Calculated properties

Hf4InGaN2 (space group P-6m2, hexagonal), S_N defect, 1 of 8 replaced by LDA (remark: doubtful: it includes the strain energy of another functional's geometry) → ΔE_sub 2.50 eV
Cd4Zn3SeTe6 (space group R3m), Sb substituting for Te (site 3 of 6), 1 in 18 by PBEsol (remark: doubtful: the moment doesn't fit the electron count, so bands are partly filled on this k-mesh) → total magnetization of the cell 0.555 μB, largest local spin magnetic moment μ_spin 0.088 μB
Ni3Pd3AgBi (space group Amm2, orthorhombic) by SOGGA → average volume per atom 14.2 Å³/atom
Zr2Pt2AlBi (space group I-42d, tetragonal), (110) slab, thickness t = 11.2 Å by PBEsol → surface energy 1.77 J/m^2
AuPd2InSn2 (space group P-3m1, trigonal), (10-10) slab, thickness t = 7.9 Å by r2SCAN (remark: doubtful) → WF 4.42 eV
OsBiSe (space group P21/c), (010) surface, 16.0 Å film by rev-vdW-DF2 → ionisation energy 4.62 eV
MgCdZnSe3 (space group P63mc, hexagonal) by GAM (remark: doubtful) → average high-frequency dielectric constant 5.961, isotropically averaged refractive index n(λ → ∞) 2.442
Sr4OCl6 (space group P63mc), neutral He interstitial, 44-atom cell, from the pure elements by r2SCAN+D4 → formation enthalpy 0.12 eV
Ni6SnTe2 (space group I4mm, tetragonal) by r2SCAN → electronic density of states near the Fermi level (within about 0.2 eV) 0.599 states/eV per atom
Sc4AlInN6 (space group Cmmm) by PBEsol (remark: doubtful: the cell and its end members may not have kept one structure) → mixing enthalpy with respect to I4/mmm Sc2InN3 and I4/mmm Sc2AlN3 20.35 meV atom⁻¹
SrMgZnGa2 (space group I-4m2, tetragonal), (100) slab, thickness t = 4.4 Å by HSE12s → theoretical bandgap energy 0.00 eV
Sc4Se3S3 (space group C2/m, monoclinic) by HSE06+D3 → unit-cell parameter a 6.551 angstrom, b-axis lattice constant 3.784 angstrom, length of lattice vector c 18.72 angstrom, crystal density 3.697 g/cm3, mean nearest-neighbour distance 2.582 angstrom, mean separation ⟨d⟩ between sulfur and its 3 closest neighbors 2.566 angstrom
MoSTe, Sb substituting for Mo (8-fold site) in a sheet, 1 in 12 by r2SCAN → total magnetization of the cell 1 μB, largest local spin magnetic moment μ_spin 0.251 μB
HfTiMoNi (space group P4mm, tetragonal) by PET-OMat-S (machine-learned potential) → average volume per atom 16.0 Å³/atom
LaAuAs (space group P63/mmc, hexagonal) by SevenNet-l3i5 (machine-learned potential) (remark: doubtful: it relaxed to a cell whose proportions differ from the given one's by over 8%) → c44 22.04 GPa, ν (Hill average) 0.335, polycrystalline longitudinal sound velocity 3.330 km/s, speed of sound (shear waves, polycrystal) 1.657 km/s, ΘD (elastic) 192.0 K
Ti2Ir2Sn (space group P4/mbm, tetragonal), V_Ir× defect, cell size N_atoms = 30 by rMS-RPBEl → electronic density of states near the Fermi level (within about 0.4 eV) 0.504 states/eV per atom
CdZnS2 (space group Pmc21, orthorhombic), (010) slab, thickness t = 13.8 Å by BEEF-vdW → theoretical bandgap energy 1.81 eV
CrPt5 (space group P4/mmm, tetragonal), (110) slab, thickness t = 3.8 Å by PBEsol → WF 5.65 eV
MgNbGa2 (space group P4/mmm, tetragonal), Cd_Mg defect, 1 of 8 replaced by PBEsol → ΔE_sub 0.43 eV
NbNi7 (space group P-6m2, hexagonal), Nb_Ni× defect (site 3 of 3), niobium-rich, 24 atoms/cell by PET-OMAD-S (machine-learned potential) → formation enthalpy 0.15 eV
Cu4As (space group I4/m, tetragonal), (110) slab, thickness t = 4.1 Å by HSE06 → electronic density of states near the Fermi level (within about 0.2 eV) 0.358 states/eV per atom
Pt2Ni5 (space group I4/mmm, tetragonal) by PBEsol → speed of sound (shear waves, polycrystal) 2.591 km/s, ΘD (elastic) 379.2 K
TiMoGe2Si2 (space group F222, orthorhombic) by PBEsol → electronic density of states near the Fermi level (within about 0.4 eV) 0.419 states/eV per atom, Voigt–Reuss–Hill shear modulus 110.8 GPa, Young's modulus E in the Hill approximation 271.3 GPa, ν (Hill average) 0.225, polycrystalline longitudinal sound velocity 6.835 km/s, speed of sound (shear waves, polycrystal) 4.074 km/s
W3MoCr2 (space group P4/mmm, tetragonal), (101) slab, thickness t = 11.6 Å by r2SCAN+rVV10 → WF 4.28 eV
Bi2Se2Te (space group R3m, rhombohedral), 2D sheet, thickness of 2 layers by rVV10 (remark: doubtful) → ionisation energy 5.15 eV
CaNi4Au8 (space group C2/m), neutral Ca-on-Ni antisite, 26-atom cell by r2SCAN → average nearest-neighbor outward relaxation at the defect site 0.113 angstrom, maximum change in position of a host atom 0.149 angstrom
SrTcO3 (space group Imma), neutral O vacancy (6-fold site), 30-atom cell by HSE06 → electronic density of states near the Fermi level (within about 0.4 eV) 0.383 states/eV per atom
VNi (space group P4/mmm, tetragonal), (110) slab, thickness t = 10.6 Å by MS-B86bl → theoretical bandgap energy 0.00 eV
Ti2MoAl5 (space group P4/mmm, tetragonal), Nb_Ti defect (site 2 of 2), 1 of 8 replaced by MACE-MPA-0 (machine-learned potential) → ΔE_sub 0.40 eV
Sn4Si4C3Ge5 (space group P1, triclinic) by r2SCAN → electronic density of states near the Fermi level (within about 0.4 eV) 0.079 states/eV per atom
scheelite-type strontium molybdate by CAM-B3LYP → theoretical maximum gap around the Fermi energy 8.395 eV, theoretical ε(lowest unoccupied) − ε(highest occupied) 8.395 eV
Ge2SnF8 (space group C2/m, monoclinic), 2D sheet, thickness of 3 layers by LDA → ionisation energy 7.32 eV